| Compound | Space group | Case | observed | Method | Remark | Calculated widest gap in the density of states around EF [eV] | Calculated HOMO-LUMO energy gap ΔEHL [eV] |
|---|---|---|---|---|---|---|---|
| InGa4As5 | I-4m2 | - | Ga0.8In0.2As (alloy, F-43m): band gap = 1.13 eV (film, 300 K, direct, epitaxial single crystal on (100) GaAs, n = 1e17 to 1e18 cm-3, electroreflectance) | HSE | - | 1.014 | 1.014 |
| MgZn5O6 | Pm | neutral F in an interstitial position (F_i), 24-atom cell | - | AM05 | - | 1.253 | 0.000 |
| Rb7Au5O2 | Immm | F on the O site (F_O), 1 in 4 | - | r²SCAN | doubtful: the cells may differ in a second way, such as a distortion that only some of them made, so their differences needn't come from the stated change | 1.111 | 0.000 |
| AlBN2 | R3m | - | - | LDA | - | 3.123 | 3.123 |